{"formula": "Ba2MgMn2Zn5Ge2As2", "sg": "I4/mmm", "xc": "r2SCAN meta-GGA", "bulk modulus [GPa]": 54}
{"formula": "PdGaF7", "sg": "Imma", "xc": "r2SCAN+rVV10", "density [g/cm³]": 4.39, "energy above competing phases [meV/atom]": 63, "cohesive energy [eV/atom]": 3.54}
{"formula": "barium beryllium silicide Ba4Be4Si19", "sg": "I-43m", "case": "(110)-oriented surface", "xc": "r2SCAN meta-GGA", "remark": "may be polar", "surface energy [J/m2]": 1.13}
{"formula": "Zr5Co5Bi3 intermetallic", "sg": "R3m", "xc": "r2SCAN meta-GGA", "formation energy [eV/atom]": -0.17}
{"formula": "barium rhodium niobium oxide Ba3RhNb4O15", "sg": "P4/mbm", "xc": "r2SCAN meta-GGA", "remark": "the magnetic order is undecided", "largest atomic moment [μB]": 0.45, "magnetisation [T]": 0.04, "size of the spin polarisation at Fermi level [%]": 100, "lead of parallel spins over the best other order [meV per magnetic atom]": 0.0}
{"formula": "Ti4MnBi2", "sg": "I4/mcm", "xc": "r2SCAN meta-GGA", "net magnetic moment [μB/atom]": 0.14}
{"formula": "Ni6PdPt intermetallic", "sg": "Fm-3m", "xc": "r2SCAN meta-GGA", "volume [Å³/atom]": 11.8}
{"formula": "Fe2CoIr3 intermetallic", "sg": "Cmmm", "xc": "r2SCAN meta-GGA", "gain of a spin spiral over the lowest collinear order [meV per magnetic atom]": 0.0, "twist of the spin spiral [° per nm]": 0, "angle from collinear of the spiral's nearest spins that turn [°]": 0.00, "share of a twist's cost that competing couplings take away [%]": 20}
{"formula": "zinc tantalum nitride ZnTa2N4", "sg": "Fd-3m", "xc": "r2SCAN meta-GGA", "density [g/cm³]": 9.66, "cohesive energy [eV/atom]": 6.21}
{"formula": "palladium tin germanide PdSnGe", "sg": "Pmn2_1", "xc": "r2SCAN meta-GGA", "density [g/cm³]": 8.17, "energy above competing phases [meV/atom]": 122, "cohesive energy [eV/atom]": 3.96, "states at Fermi level [per eV per atom]": 0.38}
{"formula": "LuThO3F", "sg": "R-3m", "xc": "r2SCAN meta-GGA", "formation energy [eV/atom]": -4.13}
{"formula": "GeV2O5", "sg": "C2/c", "xc": "r2SCAN meta-GGA", "remark": "not an altermagnet", "spin polarisation of a current along its best direction [%]": 0.00, "largest altermagnetic splitting [eV]": 0.00, "mean altermagnetic splitting [eV]": 0.000}